crystal  space group  system  method  remark  result
clean monoclinic ZrO2(-111)  -  ordered monolayer of the thiol C11H22S (R-SH → RS* + H*, R = undec-10-enyl, H* on a surface anion)  r2SCAN+rVV10 on rev-vdW-DF2 geometries  this kind of calculation missed its lab check; at one density or more, protons moved, so the layer isn't quite the equation's product  coverage Γ with the lowest energy per adsorbed molecule (2.25 or 4.51) 2.25 molecules/nm²
B diffusion in tetragonal WSi2 from the subsurface toward the Si-terminated (112) facet  -  1.2 × 10¹⁴ B atoms/cm², migration from the most favorable site 2.15–4.3 Å deep to the most favorable one no deeper than 2.15 Å  RPBE + harmonic transition-state theory on rescaled rev-vdW-DF2 geometries and vibrations  not checked against measurements; a lower route may have been missed; the saddle leads to a state with a displaced host atom  base-10 logarithm of the rate constant in s⁻¹ at 200 °C 3.8; base-10 logarithm of the rate constant in s⁻¹ at 300 °C 5.4; base-10 logarithm of the rate constant in s⁻¹ at 400 °C 6.5
single Ca atom on suspended single-layer 1T-PtS2 with one V_S in the top face  -  at its adsorption site for approach from above  r2SCAN+rVV10  -  net Bader charge of Ca 1.51 e; Ca magnetic moment (Hirshfeld) 0.13 Bohr magnetons; M_tot 2 Bohr magnetons; shortest Ca-Pt distance 2.85 angstrom
amorphous In-Ga-Zn oxide (In:Ga:Zn = 5:1:6)  -  O atom (bonded to 1 In, 1 Ga and 2 Zn; 2.89 Å from the defect) at an O vacancy holding one H (charge -1; as H on metal; the missing O was bonded to 1 In, 1 Ga and 2 Zn; nearest metals Ga at 1.5 Å, Zn at 1.9 Å, In at 2.0 Å, Zn at 2.7 Å and Zn at 2.8 Å)  r2SCAN meta-GGA  not checked against measurements; a learned potential made the glass; it may ionize in a larger cell; metals trap two of the electrons, and in HSE06 such forms are almost never as stable as charge +1; without the cell's charged background, about 0.2 eV higher per unit of positive charge; with the core hole its sign may differ  O 1s binding energy shift in the initial-state approximation, relative to the O mean in the pristine film 0.14 eV; initial-state O 1s core-level shift (CLS) from the same atom's binding energy in the pristine structure -0.01 eV
heavily doped InP (F-43m) with 3.12% substitution of P by Sn ([Sn] = 6.1×10²⁰ cm⁻³)  -  periodic dopant array, charge state q = 0, cell fixed to the undoped r2SCAN+rVV10 lattice, no SOC  r2SCAN meta-GGA  not checked against measurements; its carriers are neither clearly free nor bound  magnetic moment per dopant atom 0.16 Bohr magnetons; on-site magnetic moment of tin 0.03 Bohr magnetons; magnetic moment on the atoms neighboring Sn 0.02 Bohr magnetons
oxidative reaction of the ClO⁻ ion with the Ge–Ge linkage of GeH(OH)2–GeH3 (a molecular model of germanium) in aqueous medium  -  3 additional explicit water molecules, 1 M etchant, stepwise oxidation  ωB97M-V/C-PCM//B3LYP-D4  this method missed its lab check; no saddle was found, so a constrained structure stands in for it; in ωB97M-V/SMD it lies below a neighboring minimum, so is no barrier from that side  ΔG of TS1 for Ge-O bond formation at 25 °C with respect to the separate reactants 26.9 kJ mol⁻¹
antiparallel bilayer of GaSe-type AlSe on ZrS2 in AbC CbbC stacking  -  stacking order: bottom → top, anions: uppercase, in-plane lattices: strained to match  optB86b-vdW  not checked against measurements; sensitive to the choice of valence shells  energy relative to AbC AccA stacking 68.67 meV per unit cell; interlayer distance between facing atomic planes 3.621 angstrom
a single Nb adatom on monolayer 1T-ZrS2  -  -  transition-state theory on rev-vdW-DF2 with r2SCAN+rVV10's prefactor  the same calculation in r2SCAN+rVV10 missed its lab check on barriers  rate constant k_hop(25 °C) per path, easiest direction 2.1e-08 s⁻¹; rate constant k_hop(100 °C) per path, easiest direction 0.00027 s⁻¹; rate constant k_hop(250 °C) per path, easiest direction 13 s⁻¹; rate constant k_hop(400 °C) per path, easiest direction 5300 s⁻¹
the reaction Co(EtCp)2* → Co(cyclo[C(CHCH3)CHCHCHCH])(EtCp)* + H* on Si-terminated CoSi2(111) precovered with 4.0 CH3 per nm²  -  1.49 nm² cell  harmonic transition-state theory on r2SCAN+rVV10//rev-vdW-DF2  the same calculation in rev-vdW-DF2 missed its lab check on clean surfaces' barriers; any barrier to entering the layer is left out; may be too fast, as any rise to the separated fragments isn't counted  log10 of the probability of reaction per impinging gas molecule at 300 °C, provided the layer does not block it -6.3
gaseous PH(OH)  -  name: hydrido(hydroxo)phosphorus  G0W0@ωB97X-D3(BJ)//ωB97X-D3(BJ)  not checked against measurements  ionisation energy of occupied level 7, counted from the highest, degenerate levels grouped 16.3 eV; ionisation energy of occupied level 8, counted from the highest, degenerate levels grouped 16.7 eV; ionisation energy of occupied level 9, counted from the highest, degenerate levels grouped 20.5 eV; ionisation energy of occupied level 10, counted from the highest, degenerate levels grouped 21.0 eV; ionisation energy of occupied level 11, counted from the highest, degenerate levels grouped 32.3 eV
supported Ti_2 cluster on bare NiAl(110)  -  putative global minimum, unreacted with the surface  r2SCAN+rVV10  this method missed its lab check  −E_form per atom of the adsorbed cluster, relative to isolated adatoms (positive = stable) -0.02 eV; E_detach (one atom to an isolated adatom) -0.03 eV; formation energy per atom relative to the bulk metal 0.99 eV; binding energy per atom relative to free atoms (positive = bound) 3.88 eV
Ru occupying Al sites at the coincidence-lattice interface of NiAl(110) against Ta-terminated TaN(0001) (WC structure)  -  area per solute 1.51 nm², supercell with 13:20 surface cells, rotation angle 16.1°, in-plane strains in TaN of 1.5% and -0.6%  RPBE  not checked against measurements; an idealized interface, with no sites tried inside the TaN  segregation energy at the most stable site, relative to a substitutional site in bulk NiAl (negative = favorable segregation) -1.47 eV
InGaZnO4 (IGZO)  P2/m  vacancy–Al complex (Vac_Zn–Al_Ga), ordered cations, spin moment of 0 μB in the 0 charge state and 1 μB in the -1 charge state, with the 0 state in a metastable geometry  HISS  one charge is never the lowest (negative U); may be a broken-symmetry spin state  configuration-coordinate difference ΔQ between the q = 0 and q = -1 equilibrium geometries 5.50 amu^½ Å; maximum atomic displacement between charge states 0 and -1 0.31 angstrom
one Sc atom in Rh(110) (substitutional site, top surface layer)  -  -  RPBE on rescaled rev-vdW-DF2 geometries  the same calculation in rev-vdW-DF2 missed its lab check on pure metals; reference state: run without spin, though it may be magnetic  seg. energy (ref. like site at depth 5.2 Å, negative favors this site) -0.69 eV
M-phase (P21/c) HfO2 (001) film with 6 layers of metal ions and vacuum on both sides  -  2×1 cell, bare, 2 Nd and 1 V_O per 53 Å² cell with Nd substituted for Hf, dopants in the middle layers  r2SCAN+rVV10  not checked against measurements; the doped film is only metastable; the k-mesh can miss a band edge; 4f levels left out  ionisation energy I measured to the upper of the slab's two vacuum levels 7.42 eV; ionization energy of the surface with the lower vacuum level 6.84 eV; electron affinity E_ea of the termination with the higher vacuum energy 3.78 eV; E_EA on the low-vacuum-level side of the slab 3.19 eV; calculated energy gap (counting any surface states) 3.64 eV
threefold-coordinated Ga with a dangling bond, bonded to two Sb and one O, near the interface of Al2O3 on the Ga-terminated GaSb(001) surface  -  0.2 Å into the GaSb from interface 1, the upper cation-terminated (001) face of GaSb against Al2O3, total charge 0, reaction: Ga• + HF → Ga-F + H  HISS  one path at one site in one model; the released atom ends up bonded, not free; an end point may not be fully relaxed; more than one step, with one saddle converged; the path dips below its start; the reactants have a lower arrangement; not checked against measurements  forward barrier height 0.64 eV
corundum (alumina)  -  Si–Mg complex (Si_Al–Mg_Al), charge -1, spin 1/2, about C1 symmetry, nucleus: Si with 3 O at 1.69 to 1.74 Å, part of the defect and with the most spin  r2SCAN on HSE06 geometries  this charge is never the stable one; the isotropic part lacks core polarization  Fermi-contact hyperfine coupling a for silicon-29 -2452 MHz; axial component b of the ²⁹Si hyperfine tensor (A∥ = a + 2b) -48.8 MHz
near-interface V_O, SiO2 on the polar faces of Al0.25Ga0.75N  -  5.9 Å into the amorphous SiO2 from interface 1, the metal face, (0001), of Al0.25Ga0.75N against SiO2, total charge 0, reaction: among the atoms of Si-Si + a free H atom, a step that forms Si-H  HSE06 hybrid DFT  one path at one site in one model; the start was held apart, and is no minimum; not checked against measurements  reaction energy ΔE_r (E_FS − E_IS) -3.23 eV
SrZrO3 (perovskite, 8 f.u. cell, 4 Sn in place of Zr)  -  stress-free P-1 structure, one SQS configuration  r2SCAN+rVV10  not checked against measurements  proportion of the valence band edge derived from oxygen states 0.95; CBM O fraction 0.43; CBM Sn fraction 0.37; CBM Zr fraction 0.14; CBM Sr fraction 0.06
Ru(0001), with a full layer of H in fcc hollows  -  recoil ejection of Ru from the surface, kick along the outward normal to the Ru atom, which has 9 Ru-Ru and 3 Ru-H bonds to the surface and lies 1.04 Å below the highest atom, 1.01 nm² cell at 0 K, one trajectory after a recoil of 8.639 eV  r2SCAN molecular dynamics  -  force pulling the Ru atom back toward the surface at 139.39 fs 0.91 eV/Å; force pulling the Ru atom back toward the surface at 185.59 fs 0.29 eV/Å
amorphous In-Ga-Zn oxide (In:Ga:Zn = 1:4:1)  -  Ga atom (bonded to 4 O at 1.82 to 1.88 Å) (the highest in coupling of 3 such), defect-free, quenched sample 4  HSE06 on r2SCAN geometries  such values missed their lab check; a learned potential made the glass  C_Q (e²qQ/h) of ⁷¹Ga 18.5 MHz
In-Ga-O in the amorphous phase (In:Ga at. ratio 1:2)  -  Ga atom (bonded to 4 O; 3.59 Å from the defect) at an O vacancy holding two H (charge +2; as one H on metal and a hydroxyl; the missing O was bonded to 1 In and 2 Ga; nearest metals Ga at 1.9 Å, In at 2.2 Å, Ga at 2.5 Å, Ga at 2.8 Å and Ga at 3.6 Å)  LAK on r2SCAN geometries  such values missed their lab check; a learned potential made the glass; the sign means little, as η is near 1  C_Q (e²qQ/h) of ⁷¹Ga -15.6 MHz
In-Zn-O in the amorphous phase (In:Zn at. ratio 5:1)  -  In atom (neighbours O at 2.05, 2.08, 2.15, 2.43 and 2.45 Å; H at 1.90 Å; nearest metal In at 3.13 Å; 1.9 Å from the defect) at an O vacancy holding one H (charge +1; as H on metal; the missing O was bonded to 4 In; nearest metals In at 2.0 Å, In at 2.3 Å, In at 2.5 Å, In at 2.9 Å and Zn at 3.4 Å)  r2SCAN meta-GGA  not checked against measurements; a learned potential made the glass; without the cell's charged background, about 0.2 eV higher per unit of positive charge; with the core hole its sign may differ  In 1s binding energy shift in the initial-state approximation, relative to the In mean in the pristine film 0.09 eV; initial-state In 1s core-level shift (CLS) from the same atom's binding energy in the pristine structure 0.25 eV
N2O(ads) → NO(ads) + N(ads) on Mo(110) at a CH2CHCHCH2 precoverage of 1.8 nm⁻²  -  simulation cell of 1.12 nm² in the surface plane  optB88-vdW//rev-vdW-DF2  the same calculation in rev-vdW-DF2 missed its lab check on clean surfaces' barriers; the layer has a lower arrangement that the search missed; the layer rearranges into a higher form than its reference, and a lower one may exist; the clean surface's value is doubtful  difference in gas-referenced transition-state energy between the covered and clean surfaces (covered − clean) -0.10 eV
amorphous Ga-Zn oxide (Ga:Zn = 5:1)  -  Ga atom (bonded to 4 O; 3.75 Å from the defect) at an O vacancy holding two H (charge 0; as two H on metals; the missing O was bonded to 3 Ga; nearest metals Ga at 1.8 Å, Ga at 2.1 Å, Ga at 2.2 Å, Ga at 3.1 Å and Zn at 3.4 Å)  r2SCAN meta-GGA  such values missed their lab check; a learned potential made the glass  C_Q (e²qQ/h) of ⁷¹Ga -16.3 MHz; asymmetry parameter of the nuclear quadrupole interaction 0.72
In-Zn-O in the amorphous phase (In:Zn at. ratio 1:2)  -  O atom (bonded to 1 In and 3 Zn; 3.26 Å from the defect) at an O vacancy (charge 0; the missing O was bonded to 4 Zn; nearest metals Zn at 1.4 Å, Zn at 1.6 Å, Zn at 1.7 Å, Zn at 2.3 Å and Zn at 3.1 Å)  LAK on r2SCAN geometries  such values missed their lab check; a learned potential made the glass  C_Q (e²qQ/h) of ¹⁷O 3.06 MHz
adsorbate-free AlAs(110)  -  neutral Be atom on Al's site, 1.36 nm² slab cell  rev-vdW-DF2//r2SCAN+rVV10  r2SCAN+rVV10 missed its lab check; may include the trapping of the dopant's carrier  ΔE_seg(L6→L1, the top layer), negative for favourable segregation -0.13 eV; E_seg (layer 6 → layer 2), negative if favorable 0.07 eV; E_seg (layer 6 → layer 3), negative if favorable 0.00 eV; fourth-layer segregation energy, referenced to the sixth layer, negative if favourable -0.01 eV
O-segregated Cu(111)/Mo(110) coincidence interface  -  1 solute per 1.11 nm², 10:8 surface unit cell match, twist angle 5.3°, Mo strain 0.3% and -1.7%  RPBE  the same calculation in r2SCAN missed its lab check; an idealized interface, with no sites tried inside the Mo; the conductor would break within itself first  Rice-Wang strengthening energy per solute atom (positive = strengthening, negative = embrittling), solute remaining on the Cu surface -0.18 eV
Ga-Zn-O in the amorphous phase (Ga:Zn at. ratio 1:5)  -  O atom (neighbours Zn at 1.85 Å (which has 3 O), Zn at 1.94 Å (4 O), Zn at 1.95 Å (4 O)), defect-free, melt-quenched sample 1, broadened by 1 eV, energy scale aligned to the experimental peak of ZnO  r2SCAN with half a core hole  not checked against measurements; a learned potential made the glass  peak absorption cross section at the oxygen K edge (1st peak out of 3) 1.06 Mb; oxygen K-edge photoabsorption cross section at peak 2 of 3 0.75 Mb; O K-edge absorption cross section at the 3rd of 3 peaks 0.56 Mb
wurtzite GaN  P63mc  S on N's site next to a vacancy of N, charge +1, spin 1/2, about C1 symmetry, nucleus: Ga with 3 N at 1.93 to 1.98 Å, 3.09 Å from the atom with the most spin  HSE06 hybrid DFT  -  ⁶⁹Ga nuclear quadrupole coupling eQV_zz/h 33.6 MHz; nuclear quadrupole coupling asymmetry η 0.32; N↑ − N↓ in the atom's Voronoi cell 0.165 electrons; s-projected spin magnetization within the atom's PAW sphere 0.038 electrons; local p-channel spin population (PAW-sphere projection) 0.054 electrons; d contribution to the site's PAW-sphere spin magnetisation 0.005 electrons
reaction Ti(N(CH3)2)3(Cp)* → Ti(N(CH3)2)3* + (Cp)* on N/Ti-terminated TiN(100)  -  -  RPBE//rev-vdW-DF2  the saddle is mainly another motion than the bond's breaking; the reactant is unbound in this method, so this means little  activation energy from the adsorbed reactant 0.46 eV
α-quartz GeO2  P3121  N on O's site next to interstitial H, charge +1, spin 1/2, about C1 symmetry, nucleus: O with 2 Ge at 1.74 to 1.75 Å, 3.27 Å from the atom with the most spin  DD-PBE0 on HSE06 geometries  -  ¹⁷O A_iso -3.33 MHz; axial component of the ¹⁷O hyperfine tensor, (A∥ − A_iso)/2 -1.32 MHz; C_Q(¹⁷O) -7.34 MHz; N↑ − N↓ in the atom's Voronoi cell 0.007 electrons